First-principles data

At the DFT-PBE level, rhombohedral Al1 Mg2 O6 Ta1 (R3) shows a calculated bandgap energy of 4.38 eV.